Formula  Space group  System  Theory  Result
Cd1 F3 Tl1  Pm3̄m, cubic  -  MS1  median energy of the optical transitions 7.941 eV
B1 Ga1 In2 N1 P3  P1, triclinic  (010)-plane biaxial strain: -1%  r2SCAN  mean electron effective mass 0.18 m_e